Simulation summary

Formula	Case	Method	Remark	Result
indium-doped HfO2 in the polar Pca2_1 phase, In on 6.25% of cation sites with compensating V_O on 1.56% of O sites	(111) thin film under -2% epitaxial strain, equal biaxial, one Hf30In2O63 SQS supercell, single-domain, Cartesian 1 along the longest lattice vector of the polar cell, 3 along +P with fluorite as the zero of polarization	LDA	not checked against measurements	C44 91 GPa; C55 97 GPa; C66 132 GPa
amorphous InGaZnO4 (cooled at 3 K/ps)	O atom (bonded to 2 In and 2 Ga; to 2 In and 1 Ga without the defect; 3.32 Å from the defect) at an O vacancy holding one H (charge -1; as H on metal; the missing O was bonded to 1 In and 2 Ga; nearest metals Ga at 1.6 Å, In at 1.6 Å, Ga at 2.2 Å, In at 3.1 Å and Ga at 3.6 Å)	HSE06 on r²SCAN geometries	such values missed their lab check; a learned potential made the glass; metals trap two of the electrons, and in HSE06 such forms are almost never as stable as charge +1	¹⁷O C_Q -2.91 MHz
α-cristobalite SiO2(101) surface with 4.9 single silanol groups per nm²	adsorbed product of the step O-H* + HfI4 → O-HfI3* + HI, surface concentration Γ = 0.61 nm⁻²	r²SCAN on r²SCAN+rVV10 geometries	the product may have lower forms	E_vac(with adsorbate) − E_vac(without adsorbate) 0.36 eV
T-phase (P4mm) PbTiO3 (001) layer between two grounded Pt (001) contacts	17 cation planes thick, ending in PbO, fcc Pt strained to fit the film, abrupt single-domain model, with La in place of all the outermost cations at its top interface, at the bottom electrode	TASK on r²SCAN+rVV10 geometries	the same calculation in r2SCAN+rVV10 missed its lab check; carriers spilled into the film in r2SCAN+rVV10, so barriers and fields reflect a pinned band edge, not the interface; a band edge is near the Fermi level in r2SCAN+rVV10, so carriers may spill into the film; includes any change in the interface's bonding	change in electron Schottky barrier height on polarization reversal (P away from minus toward the electrode) 0.19 eV